{"compound": "HCOO/Rh(211) with 1.7 acac nm⁻² preadsorbed", "system": "1.78 nm² cell, acac: acetylacetonate", "method": "rev-vdW-DF2", "remark": "this method missed its lab check on clean surfaces", "formation energy (against H2O(g), CH4(g) and H2(g)) [eV]": 0.70}
{"compound": "Ta", "space_group": "Im-3m", "system": "dissolved Sb", "method": "optB86b-vdW on r2SCAN geometries", "remark": "the same calculation in r2SCAN missed its lab check on differences between solutes", "equilibrium activation energy of diffusion by vacancies, from its most stable site [eV]": 3.70}
{"compound": "a single W adatom on Si(111), with one F on each top Si atom", "method": "rev-vdW-DF2", "remark": "the same calculation in r2SCAN+rVV10 missed its lab check on barriers; the adatom is metastable, as it's lower once it enters or rearranges the surface; it may sink or react before it hops; assumes that the spin changes freely along the path; an idealized termination", "hopping diffusion barrier in the easiest direction [eV]": 1.935}
{"compound": "a-In-Zn-O (cation ratio In:Zn = 1:2)", "system": "O atom (bonded to 1 In and 3 Zn at 1.95 to 2.13 Å), defect-free, melt-quenched sample 6", "method": "r2SCAN meta-GGA", "remark": "such values missed their lab check; a learned potential made the glass", "quadrupole coupling C_Q of ¹⁷O [MHz]": -3.17, "field-gradient asymmetry η": 0.89}
{"compound": "reaction MoH2Cp2* + O* → MoH2(Cp)* + cyclo[CH(O)CHCHCHCH]* on Mo(110) precovered with 11.4 O per nm²", "system": "simulation cell of 1.75 nm² in the surface plane", "method": "RPBE//rev-vdW-DF2", "remark": "an adsorbate's ring lies on the surface, and has nearly left its metal; the layer rearranges into a lower form than its reference; the layer has a lower arrangement that the search missed; the barrier may be far too high, as the path may not begin at the reactant's lowest pose; the barrier may be too low, as DFT didn't follow the whole path; DFT didn't follow the whole path", "activation barrier from the separately adsorbed reactants [eV]": 1.82}
{"compound": "cation-deficient wurtzite AlN with 2.08% of cation sites vacant to compensate Zr on 6.25% of cation sites", "system": "(0001) layer under equibiaxial strain of -1%, one Al₄₄Zr₃N₄₈ special quasi-random cell, domain-wall-free polarity inversion through the h-BN-like layered structure", "method": "r2SCAN+rVV10", "volume per cation site (at the transition state) [Å³]": 18.93, "c/a ratio (at the transition state)": 1.443, "calculated band gap (at the transition state) [eV]": 2.84}
{"compound": "NTa", "space_group": "Fm3̄m, no. 225", "system": "isolated 0.38 nm thick (111) slab, 3 atomic planes thick, tantalum outermost on each side", "method": "r2SCAN meta-GGA", "remark": "this method missed its lab check on elements' work functions", "work function [eV]": 4.85}
{"compound": "diffusion of the pair of substitutional Ge and a vacancy on Ni sites along the Σ3 (111)[1-10] symmetric tilt grain boundary in CsCl-type NiAl", "method": "RPBE", "remark": "not checked against measurements; a path might leave an antisite behind; a lower path may exist", "migration barrier (along [1-10]) [eV]": 2.11, "migration barrier (along [11-2]) [eV]": 2.11, "migration barrier in the easiest direction minus the bulk's [eV]": -0.34, "migration barrier in the easiest direction minus the bulk's, plus the segregation energy [eV]": -1.60}
{"compound": "Al(iPr-amd)(CH3)2 adsorbed on Al/Cu-terminated η2-CuAl(001) (axes b < c < a)", "system": "iPr-amd: N,N'-diisopropylacetamidinate", "method": "rev-vdW-DF2", "remark": "this method missed its lab check on binding energies", "harmonic free energy of adsorption at 10 Pa (200 °C) [eV]": 0.50, "harmonic free energy of adsorption at 10 Pa (300 °C) [eV]": 0.87, "harmonic free energy of adsorption at 10 Pa (400 °C) [eV]": 1.23}
{"compound": "(101)-oriented alpha-cristobalite SiO₂ with 4.9 Q3 Si-OH surface sites per nm²", "system": "band of the O-H stretch of weakly hydrogen-bonded OH bonded to Si (one mode per cell) at the reacting site before the step Hf-O-H* + ZnEt2 → Hf-O-ZnEt* + C2H6 (earlier: HfCl4 binds at O-H and loses Cl as HCl, then H2O replaces the grafted group's Cl with OH, releasing HCl (three times)), lateral cell size 1.6 nm²", "method": "rev-vdW-DF2", "remark": "not checked against measurements", "infrared intensity (per cell, field normal to the surface) [km/mol]": 3.3}
{"compound": "O-vacancy center plus extra H in the near-interface region of the SiO₂/Si(001) structure", "system": "0.5 Å from interface 1 on the amorphous SiO₂ side", "method": "HISS", "remark": "one site in one model; not checked against measurements", "binding energy (positive if bound) relative to a free H atom (charge +1 before and after) [eV]": 4.49, "binding energy (positive if bound) relative to a free H atom (charge 0 before and after) [eV]": 1.16, "binding energy (positive if bound) relative to a free H atom (Fermi level at the VBM of Si) [eV]": 2.29, "binding energy (positive if bound) relative to a free H atom (Fermi level at mid-gap of Si) [eV]": 1.59, "binding energy (positive if bound) relative to a free H atom (Fermi level at the CBM of Si) [eV]": 1.20}
{"compound": "the reaction WH2Cp2(g) + 13 O2(g) → W(s) + 10 CO2(g) + 6 H2O(g)", "method": "ωB97M(2) with measured sublimation enthalpies", "remark": "the same calculation in ωB97M-V missed its lab check", "reaction enthalpy at 298 K [eV]": -57.05}
{"compound": "Ir", "space_group": "Fm3̄m, no. 225", "system": "Hf randomly substituted for Ir, c = 12.0/100 per lattice site", "method": "r2SCAN on PBEsol geometries", "density of states at the Fermi level [states/(eV atom)]": 0.77}
{"compound": "Hf(NEtMe)4 adsorbed on bare Al(111)", "system": "molecular adsorbate, areal density 0.69 nm⁻²", "method": "rev-vdW-DF2", "shortest bond from adsorbate N to surface Al [Å]": 1.99}
{"compound": "SiHCl₃* → SiCl₃* + H* on the Ni-terminated δ-Ni₂Si(100) surface (b < a < c setting) with 5.7 Cl/nm² preadsorbed", "system": "simulation cell of 1.05 nm² in the surface plane", "method": "harmonic transition-state theory on r2SCAN+rVV10//rev-vdW-DF2", "remark": "the same calculation in rev-vdW-DF2 missed its lab check on clean surfaces' barriers; may be too fast, as any rise to the separated fragments isn't counted", "log10 of the forward rate constant in s⁻¹ (200 °C)": 10.8, "log10 of the forward rate constant in s⁻¹ (300 °C)": 11.2, "log10 of the forward rate constant in s⁻¹ (400 °C)": 11.5, "log10 of the reaction probability per collision from the gas (300 °C, if the layer doesn't block it)": 0.0}
{"compound": "a-In-Zn-O (cation ratio In:Zn = 2:1)", "system": "Zn atom (neighbours O at 1.97, 1.98 and 2.01 Å; H at 1.78 Å; nearest metal Zn at 3.00 Å; 1.78 Å from the defect) at an O vacancy with one H 2.7 Å away (charge -1; as H on metal; the missing O was bonded to 3 In and 1 Zn; the metals nearest to the vacant site are In at 1.5 Å, In at 2.1 Å, Zn at 2.2 Å, In at 2.4 Å and In at 3.7 Å)", "method": "r2SCAN meta-GGA", "remark": "not checked against measurements; a learned potential made the glass; it may ionize in a larger cell; metals trap two of the electrons, and in HSE06 such forms are almost never as stable as charge +1; without the cell's charged background, about 0.2 eV higher per unit of positive charge; with the core hole its sign may differ", "initial-state Zn 1s binding-energy shift (relative to its element's mean in the defect-free film) [eV]": 0.64, "initial-state Zn 1s binding-energy shift (relative to the same atom without the defect) [eV]": 0.39}
{"compound": "a-Al₂O₃-coated a-InGaZnO₄", "system": "C on O's site with added H (charge +5; 2.7 Å into the amorphous InGaZnO4 from the interface; nearest its centre are C at 1.9 Å, H at 1.9 Å and O at 2.0 Å) in a stack", "method": "PBEsol on HSE06 geometries", "remark": "atoms' shifts narrowly missed their lab check; one small model of the interface; includes a wider rearrangement of the stack; atoms move off their sites", "initial-state Ga 2p binding-energy shift caused by the defect (one atom 3.1 Å from the defect's centre) [eV]": 1.32, "initial-state Ga 2p binding-energy shift caused by the defect (one atom 3.3 Å from the defect's centre) [eV]": 1.41, "initial-state Zn 2p binding-energy shift caused by the defect (one atom 3.4 Å from the defect's centre) [eV]": 1.78, "initial-state O 1s binding-energy shift caused by the defect (one atom 3.4 Å from the defect's centre) [eV]": 1.64, "initial-state O 1s binding-energy shift caused by the defect (one atom 3.8 Å from the defect's centre) [eV]": 1.20, "initial-state O 1s binding-energy shift caused by the defect (one atom 4.0 Å from the defect's centre) [eV]": 0.99}
{"compound": "a free-standing (100) film of 8 cation layers cut from anatase (I41/amd) TiO2", "system": "2×1 cell, with 2 × (3 O replaced by 2 N) on each face per 72 Å² cell", "method": "r2SCAN+rVV10", "remark": "not checked against measurements", "spacing between cation layers 1 and 2 (counted from the surface, mean of both faces) [Å]": 1.876, "spacing between cation layers 2 and 3 (counted from the surface, mean of both faces) [Å]": 1.812, "spacing between cation layers 3 and 4 (counted from the surface, mean of both faces) [Å]": 1.972, "spacing between cation layers 4 and 5 (counted from the surface, mean of both faces) [Å]": 1.832}
{"compound": "gaseous GaH(NH3)", "system": "name: amminehydridogallium", "method": "binary-encounter-Bethe (BEB) theory on G0W0 levels//ωB97X-D3(BJ)", "remark": "not checked against measurements", "electron-impact ionization rate coefficient (Maxwellian electrons, kT = 2 eV) [m³/s]": 1.1e-15, "electron-impact ionization rate coefficient (Maxwellian electrons, kT = 3 eV) [m³/s]": 5e-15, "electron-impact ionization rate coefficient (Maxwellian electrons, kT = 5 eV) [m³/s]": 2.1e-14, "electron-impact ionization rate coefficient (Maxwellian electrons, kT = 10 eV) [m³/s]": 7.5e-14}
{"compound": "Si₂Zr", "space_group": "Cmcm, no. 63", "system": "isolated 1.19 nm thick (110) slab, [11̄0] transport at 300 K, 20-atomic-layer slab with two Si-terminated surfaces, each cleaved 0.37 Å above the underlying Si layer", "method": "PBEsol + non-self-consistent spin-orbit coupling on rescaled r2SCAN geometries", "remark": "not checked against measurements", "ballistic conductance per width [G₀/nm]": 3.58, "ballistic conductance per cross-sectional area [×10¹⁵ S/m²]": 0.234, "ratio to the bulk's ballistic conductance per area": 0.971, "ratio to the bulk's conductivity (at the same constant relaxation time)": 0.623}
{"compound": "wurtzite GaN", "space_group": "P6₃mc, no. 186", "system": "Be at the Ga position paired with Zn at the Ga position, lowest formation energy configuration for each q", "method": "HSE06 hybrid DFT", "remark": "not checked against measurements", "relaxation volume (charge -1, Fermi level at the valence band top) [Å³]": -4.3, "relaxation volume (charge -1, Fermi level at the conduction band bottom) [Å³]": -10.4, "slope of the formation energy with tensile biaxial strain in the (001) plane (charge -1, Fermi level at the valence band top) [meV/%]": 119, "slope of the formation energy with tensile strain under uniaxial stress along [100] (charge -1, Fermi level at the valence band top, minimum over orientations) [meV/%]": 22, "slope of the formation energy with tensile strain under uniaxial stress along [100] (charge -1, Fermi level at the valence band top, maximum over orientations) [meV/%]": 50}
{"compound": "short-circuited TiN(111)/ZrO₂(001)/TiN(111) capacitor with a polar Pca2_1 film and Ti-terminated electrodes", "system": "8 cation planes thick, rock-salt TiN strained to fit the film, abrupt single-domain model, polarization counted from cubic fluorite, with 1 O removed for each outermost cation at its top interface, polarized away from the top interface", "method": "r2SCAN+rVV10", "remark": "not checked against measurements; a band edge is near the Fermi level in r2SCAN+rVV10, so carriers may spill into the film", "out-of-plane polarization in the film's middle as a share of the bulk's [%]": 77}
{"compound": "SiBrCl(ads) → SiBr(ads) + Cl(ads) on Si-terminated Mo₅Si₃(110)", "method": "RPBE//rev-vdW-DF2", "activation barrier from the adsorbed reactant [eV]": 0.85}
{"compound": "bare Pt(111) surface", "system": "reaction F* + SiMe3* → SiMe3F (ligand's removal by a reducing agent's fragment; following SiMe3F → SiMe3* + F*; the grafted Si is bonded to one Pt of the surface), 1.07 nm² slab cell", "method": "r2SCAN+rVV10", "remark": "its electronic state is in doubt", "Si-F distance at the transition state (a bond that the reaction forms) [Å]": 2.00, "Si-Pt distance at the transition state (a bond that the reaction breaks) [Å]": 2.51, "F-Pt distance at the transition state (a bond that the reaction breaks) [Å]": 2.07, "lower bound on the transition state's imaginary frequency [cm-1]": 152}
{"compound": "a-In-Zn-O (cation ratio In:Zn = 5:1)", "system": "O atom (bonded to 3 In; 3.81 Å from the defect) at an O vacancy with one H 4.1 Å away (charge +1; as H on metal; the missing O was bonded to 4 In; the metals nearest to the vacant site are In at 2.2 Å, In at 2.3 Å, In at 2.5 Å, In at 2.7 Å and Zn at 2.9 Å)", "method": "r2SCAN meta-GGA", "remark": "not checked against measurements; a learned potential made the glass; without the cell's charged background, about 0.2 eV higher per unit of positive charge; with the core hole its sign may differ", "initial-state O 1s binding-energy shift (relative to its element's mean in the defect-free film) [eV]": 0.05, "initial-state O 1s binding-energy shift (relative to the same atom without the defect) [eV]": 0.06}
{"compound": "HfO₄Zr", "space_group": "Pc, no. 7", "system": "Ga at the Hf position paired with W at the Hf position, polar orthorhombic phase, Hf and Zr in alternate (001) planes, charge -1, spin 1, about C1 symmetry, nucleus: O with 1 W at 2.05 Å, 1 Hf at 2.11 Å and 1 Zr at 2.15 Å, 2.05 Å from the atom with the most spin", "method": "HSE06 hybrid DFT", "net p spin on the atom (in its PAW sphere) [electrons]": 0.017}
{"compound": "(0001)-oriented wurtzite Al₀.₆₇Sc₀.₃₃N sandwiched between bottom Pt(111) and top Pd(111) in short circuit", "system": "8 cation planes thick, ordered alloy with zigzag chains of the rarer cation, fcc Pt and fcc Pd strained to fit the film, abrupt single-domain model, polarized toward the top interface, planes counted from the interface that the polarization points away from", "method": "r2SCAN+rVV10", "remark": "not checked against measurements", "mean cation Bader charge in cation plane 7 [e]": 2.23, "mean cation Bader charge in cation plane 8 [e]": 2.16}
{"compound": "Cl loss from SiHCl₃* to form SiHCl₂* and Cl* on the Si-terminated (112) facet of tetragonal-phase MoSi₂ already carrying 16.9 Si adatoms per nm²", "system": "simulation cell of 1.24 nm² in the surface plane", "method": "rev-vdW-DF2", "remark": "this method missed its lab check on clean surfaces' barriers; the layer has a lower arrangement that the search missed; the surface itself rearranges; counts from the reactant's rearranged layer; the top may be too high, as its layer is in a higher form than the reactant's", "energy of the transition state relative to the gas-phase reactant [eV]": 0.13, "energy of the transition state less that on the clean surface, both relative to the gas [eV]": -0.04}
{"compound": "fluorinated monoclinic HfO2(-111), with 18.3 F per nm²", "system": "Cl atom (in a molecule with no bond to the surface; bonded to 2 F) of intact adsorbed ClF3, coverage 0.76 per nm²", "method": "PBEsol ΔSCF on r2SCAN+rVV10 geometries", "remark": "not checked against measurements; the surface is metastable, as it has a lower form; partly dissociated, with a bond stretched by over 18%; a bond of the surface opens; less sure, as electrons probably drifted into a level that the hole pulls down; a charge-transfer final state, so the main line may lie higher; functionals disagree widely", "core-level Cl 2p3/2 binding-energy shift (relative to Cl bonded to 3 F in gaseous ClF3) [eV]": -0.76}
{"compound": "α-Al₂O₃", "space_group": "R3̄c, no. 167", "system": "Ni at the Al position, charge -2, spin 1/2, about C1 symmetry, nucleus: Al with 6 O at 1.81 to 2.07 Å, 2.76 Å from the atom with the most spin", "method": "DD-PBE0 on HSE06 geometries", "remark": "the sign means little, as η is near 1", "quadrupole coupling eQVzz/h of ²⁷Al [MHz]": 2.93}
{"compound": "reaction of RhCl₃ with H₂O₂ to form Rh(OOH)Cl₂ and HCl in the gas phase", "method": "r2SCAN-D4//ωB97X-D3(BJ)", "remark": "the same calculation in ωB97M-V missed its lab check on activation energies; the saddle lies below the separated products; a ground state's spin is unsure", "activation enthalpy at 298 K (from separated reactants, singlet path) [kJ/mol]": -64.1}
{"compound": "gas-phase dissociation CrO2(NMe2)2⁻ → CrO2(NMe2) + NMe2⁻", "method": "ωB97M-V//ωB97X-D3(BJ)", "remark": "not checked against measurements; the double hybrid and the other functionals disagree", "dissociation energy at 0 K [eV]": 3.89}